DFT results

r2SCAN+rVV10 run on MgZnTe2 (space group I-42d) finished: net spin moment = 0.00 μB per atom
PBEsol run on SrPd3Ga2 (space group P6/mmm, no. 191) finished: net spin moment = 0.00 μB per atom